With r2SCAN+D3(BJ)-ATM, we obtain for Rb2TaF2Br4 (C2/m) a calculated bandgap energy of 0.00 eV.

With DFT-PBEsol, we obtain for the (100) tetragonal RuRh4Pt4 surface (I4/mmm, no. 139) (thickness t = 4.1 Å) a calculated bandgap energy of 0.00 eV.

Calculations on a sheet of TiSn3S7Se (Pm) (1 layer) with TM yield a calculated bandgap energy of 0.41 eV.

With HSEsol, we obtain for monoclinic Ga2AlInP3As (Cm, no. 8) a calculated bandgap energy of 1.85 eV.